Calculated properties

Co2Pt2NiAl (space group P4mm) / EAM (force field) (remark: doubtful: it relaxed to a cell whose proportions differ from the given one's by over 8%; without LO-TO splitting) / highest zone-center phonon 289 cm-1
BaRh2In (space group R-3m) / PET-OMat-S (machine-learned potential) (remark: without LO-TO splitting) / highest zone-center phonon 199 cm-1
TlCdSbBr6 (space group P312) / PBEsol (remark: without LO-TO splitting) / highest zone-center phonon 166 cm-1
Sc4Pt2Ag (space group R-3m) / PBEsol (remark: without LO-TO splitting) / highest zone-center phonon 251 cm-1